ZrIrAl (Pnma) by r2SCAN => field gradient Vzz (Zr) 4.94 ×10²¹ V/m², field gradient's asymmetry (Zr) 0.11, quadrupole coupling size (Zr) 21.0 MHz, highest NQR line (Zr) 6.29 MHz, field gradient Vzz (Al) -1.40 ×10²¹ V/m², field gradient's asymmetry (Al) 0.59
Ba2SrRe2N6 (C2/m) by r2SCAN => field gradient Vzz (Ba) 7.27 ×10²¹ V/m², field gradient's asymmetry (Ba) 0.46, quadrupole coupling size (Ba) 41.5 MHz, highest NQR line (Ba) 21.5 MHz, field gradient Vzz (Sr) -6.80 ×10²¹ V/m², field gradient's asymmetry (Sr) 0.12
Ca8SbAs5 (I-4) by r²SCAN+rVV10 => field gradient Vzz (Sb) 5.76 ×10²¹ V/m², field gradient's asymmetry (Sb) 0.00, quadrupole coupling size (Sb) 75.7 MHz, highest NQR line (Sb) 22.7 MHz
LaCuTeS (P21/c) by r2SCAN => field gradient Vzz (La) -9.04 ×10²¹ V/m², field gradient's asymmetry (La) 0.41, quadrupole coupling size (La) 45.0 MHz, highest NQR line (La) 9.48 MHz, field gradient Vzz (Cu) -1.74 ×10²¹ V/m², field gradient's asymmetry (Cu) 0.46
CuMn4AlSe8 (F-43m) by r2SCAN => field gradient Vzz (Cu) 0.00 ×10²¹ V/m², field gradient Vzz (Mn) 0.54 ×10²¹ V/m², field gradient's asymmetry (Mn) 0.00, quadrupole coupling size (Mn) 4.32 MHz, highest NQR line (Mn) 1.30 MHz, field gradient Vzz (Al) 0.00 ×10²¹ V/m²
CaNiPt (Imma) by r2SCAN => field gradient Vzz (Ca) -0.50 ×10²¹ V/m², field gradient's asymmetry (Ca) 0.96, quadrupole coupling size (Ca) 0.497 MHz, highest NQR line (Ca) 0.096 MHz, field gradient Vzz (Ni) -1.60 ×10²¹ V/m², field gradient's asymmetry (Ni) 0.61
ordered W0.5Mo0.5B (Amm2) by r2SCAN => field gradient Vzz (W) 3.94 ×10²¹ V/m², field gradient's asymmetry (W) 0.02, field gradient Vzz (Mo) 1.79 ×10²¹ V/m², field gradient's asymmetry (Mo) 0.06, quadrupole coupling size (Mo) 0.950 MHz, highest NQR line (Mo) 0.285 MHz
Hf2Cu3Ga4 (Cmce) by r2SCAN => field gradient Vzz (Hf) 19.2 ×10²¹ V/m², field gradient's asymmetry (Hf) 0.46, quadrupole coupling size (Hf) 1566 MHz, highest NQR line (Hf) 328 MHz
Rb2ScInO4 (P-3m1) by r2SCAN => field gradient Vzz (Rb) -16.0 ×10²¹ V/m², field gradient's asymmetry (Rb) 0.00, quadrupole coupling size (Rb) 51.8 MHz, highest NQR line (Rb) 25.9 MHz, field gradient Vzz (Sc) 3.81 ×10²¹ V/m², field gradient's asymmetry (Sc) 0.00
BaC2O4 (P-1) by r2SCAN => field gradient Vzz (Ba) 9.90 ×10²¹ V/m², field gradient's asymmetry (Ba) 0.24, quadrupole coupling size (Ba) 56.5 MHz, highest NQR line (Ba) 28.5 MHz
CaCo12O19 (P63/mmc) by r²SCAN+U => field gradient Vzz (Ca) -3.73 ×10²¹ V/m², field gradient's asymmetry (Ca) 0.00, quadrupole coupling size (Ca) 3.68 MHz, highest NQR line (Ca) 0.788 MHz
Fr2AgBi (Cmcm) by r²SCAN+rVV10 => field gradient Vzz (Fr) -11.0 ×10²¹ V/m², field gradient's asymmetry (Fr) 0.21, field gradient Vzz (Ag) -18.9 ×10²¹ V/m², field gradient's asymmetry (Ag) 0.07, field gradient Vzz (Bi) -22.8 ×10²¹ V/m², field gradient's asymmetry (Bi) 0.75
BaNiZrS3 (Cmcm) by r2SCAN => field gradient Vzz (Ba) -6.35 ×10²¹ V/m², field gradient's asymmetry (Ba) 0.79, quadrupole coupling size (Ba) 36.2 MHz, highest NQR line (Ba) 19.9 MHz, field gradient Vzz (Ni) -1.71 ×10²¹ V/m², field gradient's asymmetry (Ni) 0.86
Sr2MnNi3As4 (P-4m2) by r2SCAN => field gradient Vzz (Sr) 0.81 ×10²¹ V/m², field gradient's asymmetry (Sr) 0.68, quadrupole coupling size (Sr) 5.95 MHz, highest NQR line (Sr) 0.953 MHz, field gradient Vzz (Mn) 1.26 ×10²¹ V/m², field gradient's asymmetry (Mn) 0.00
B3N3Cl6 (R3) by r²SCAN+rVV10 => field gradient Vzz (B) 2.14 ×10²¹ V/m², field gradient's asymmetry (B) 0.48, quadrupole coupling size (B) 2.10 MHz, highest NQR line (B) 1.09 MHz, field gradient Vzz (N) 10.6 ×10²¹ V/m², field gradient's asymmetry (N) 0.51
TiTeS (P21/m) by r²SCAN+rVV10 => field gradient Vzz (Ti) -1.79 ×10²¹ V/m², field gradient's asymmetry (Ti) 0.51, quadrupole coupling size (Ti) 10.7 MHz, highest NQR line (Ti) 2.23 MHz, field gradient Vzz (Te) 18.6 ×10²¹ V/m², field gradient's asymmetry (Te) 0.48
C18H18FNO (P-1) by r²SCAN+rVV10 => field gradient Vzz (O) -18.3 ×10²¹ V/m², field gradient's asymmetry (O) 0.96, quadrupole coupling size (O) 11.3 MHz, highest NQR line (O) 3.01 MHz, field gradient Vzz (N) -10.2 ×10²¹ V/m², field gradient's asymmetry (N) 0.14
SrRhBi (P21/m) by r²SCAN+rVV10 => field gradient Vzz (Bi) 29.2 ×10²¹ V/m², field gradient's asymmetry (Bi) 0.38, quadrupole coupling size (Bi) 298 MHz, highest NQR line (Bi) 49.1 MHz
La3BiO4Se3 (Amm2) by r2SCAN => field gradient Vzz (Bi) -9.51 ×10²¹ V/m², field gradient's asymmetry (Bi) 0.72, quadrupole coupling size (Bi) 97.1 MHz, highest NQR line (Bi) 15.5 MHz
Mg4Rh3Ag (R-3m) by r2SCAN => field gradient Vzz (Ag) 1.62 ×10²¹ V/m², field gradient's asymmetry (Ag) 0.00
BaHg2O2Cl2 (P4/mbm) by r2SCAN => field gradient Vzz (Ba) -15.8 ×10²¹ V/m², field gradient's asymmetry (Ba) 0.16, quadrupole coupling size (Ba) 90.4 MHz, highest NQR line (Ba) 45.4 MHz, field gradient Vzz (O) -12.0 ×10²¹ V/m², field gradient's asymmetry (O) 0.57
KAuPSe2S (C2/m) by r²SCAN+rVV10 => field gradient Vzz (K) 0.23 ×10²¹ V/m², field gradient's asymmetry (K) 0.68, quadrupole coupling size (K) 0.332 MHz, highest NQR line (K) 0.178 MHz, field gradient Vzz (P) -1.90 ×10²¹ V/m², field gradient's asymmetry (P) 0.17
CrGa3 (P42/mnm) by r2SCAN => field gradient Vzz (Cr) 1.55 ×10²¹ V/m², field gradient's asymmetry (Cr) 0.19, quadrupole coupling size (Cr) 5.63 MHz, highest NQR line (Cr) 2.83 MHz
NaInSn2Br6 (P1) by r²SCAN+rVV10 => field gradient Vzz (Na) 0.53 ×10²¹ V/m², field gradient's asymmetry (Na) 0.49, quadrupole coupling size (Na) 1.32 MHz, highest NQR line (Na) 0.686 MHz, field gradient Vzz (In) -2.24 ×10²¹ V/m², field gradient's asymmetry (In) 0.66